First-principles data

CaAu4Ag2 (space group I4/mmm) was studied in DFT (PBEsol), where its minimum optical phonon frequency ω$_{min}$ at the Γ point (imaginary modes negative) equals 46.75 cm^-1.
double perovskite Ca$_2$CrSbO$_6$ was studied in DFT (PBEsol), where its minimum optical phonon frequency ω$_{min}$ at the Γ point (imaginary modes negative) equals 111.9 cm^-1.
Within MACE-MPA-0 (machine-learned potential), NbIr8 (space group I4/mmm) is found to have a minimum optical phonon frequency ω$_{min}$ at the Γ point (imaginary modes negative) of 96.64 cm^-1.
Hf$_3$Se (space group I-4, #82) was studied in MACE-MPA-0 (machine-learned potential), where its minimum optical phonon frequency ω$_{min}$ at the Γ point (imaginary modes negative) equals 44.61 cm^-1.
YTi$_2$Ru$_3$ (space group P4/mmm, #123) was studied in MACE-MPA-0 (machine-learned potential), where its minimum optical phonon frequency ω$_{min}$ at the Γ point (imaginary modes negative) equals 83.88 cm^-1.
RbMgCrF$_6$ (space group P312, #149) was studied in DFT (PBEsol), where its minimum optical phonon frequency ω$_{min}$ at the Γ point (imaginary modes negative) equals 76.54 cm^-1.
LuHOSe (space group P2$_1$/m, #11) was studied in MACE-MPA-0+D3(BJ) (machine-learned potential), where its minimum optical phonon frequency ω$_{min}$ at the Γ point (imaginary modes negative) equals 65.52 cm^-1.
MgPt$_3$Ga$_3$ (space group R-3, #148) was studied in PET-OMAD-S (machine-learned potential), where its minimum optical phonon frequency ω$_{min}$ at the Γ point (imaginary modes negative) equals 56.97 cm^-1.
AuCu$_2$Zn (space group I4/mmm, #139) was studied in DFT (PBEsol), where its minimum optical phonon frequency ω$_{min}$ at the Γ point (imaginary modes negative) equals 104.0 cm^-1.
Within PET-OMat-S (machine-learned potential), Pb$_2$SnS$_2$Te (space group P-3m1, #164) is found to have a minimum optical phonon frequency ω$_{min}$ at the Γ point (imaginary modes negative) of -42.24 cm^-1.
Mg$_4$YAg (space group Pmma, #51) was studied in PET-MAD-S 1.6 (machine-learned potential), where its minimum optical phonon frequency ω$_{min}$ at the Γ point (imaginary modes negative) equals 68.24 cm^-1.
Within MACE-MPA-0 (machine-learned potential), VW$_2$Cr$_3$ (space group P4/mmm, #123) is found to have a minimum optical phonon frequency ω$_{min}$ at the Γ point (imaginary modes negative) of 96.09 cm^-1.
ScIBr (space group P2$_1$/m, #11) was studied in rVV10, where its minimum optical phonon frequency ω$_{min}$ at the Γ point (imaginary modes negative) equals 54.71 cm^-1.
Ti3Pd3Ge2Si (space group P-62m) was studied in DFT (PBEsol), where its minimum optical phonon frequency ω$_{min}$ at the Γ point (imaginary modes negative) equals 90.91 cm^-1.
Within MACE-MPA-0 (machine-learned potential), MnFe4Ni5 (space group P4/m) is found to have a minimum optical phonon frequency ω$_{min}$ at the Γ point (imaginary modes negative) of 159.4 cm^-1.
W$_2$CoPt (space group I4/mmm, #139) was studied in DFT (PBEsol), where its minimum optical phonon frequency ω$_{min}$ at the Γ point (imaginary modes negative) equals 127.7 cm^-1.